Calculations on adsorbed atomic H on the (111) surface of Cu [Fm-3m] (unreconstructed, with the B step (close-packed, with a triangular microfacet), on the vicinal (332) surface with terraces 11.7 Å wide, one H per 7.6 Å of step, with H at the step, in an hcp hollow, bonded to 1 Cu of the step's edge and 2 Cu of the terrace) with RPBE on rescaled PBEsol geometries (remark: not checked against measurements; sensitive to the k-mesh) yield a ΔE vs. lowest-energy terrace site of -0.01 eV.